DFT results

r²SCAN0+D4 predicts that HgZnSeTe (R3m) (+2.4% biaxial strain in (0001), no Poisson relaxation) has a theoretical band gap of 1.17 eV.